- Li4Y3SbS8 [R-3m]: DFT (r2SCAN) electron mass m* in the basal (ab) plane 0.60 m0, conduction-band effective mass along c 0.69 m0
- thallium lead aluminum fluoride (TlPbAlF6) [Imma]: DFT (r2SCAN) conduction-band effective mass along c 0.55 m0, effective mass of electrons along the crystallographic a axis 1.0 m0, electron effective mass along the b axis 1.5 m0